HSEsol gives MoNi2 (Fd-3m) (on the lattice of NbNi2) a density of electronic states g(E) within roughly 0.2 eV on either side of the Fermi level of 0.469 states/eV per atom, a spin polarization ratio near the Fermi energy of -11.66 % and a highest spin magnetic moment among all atomic sites of 0.904 Bohr magnetons.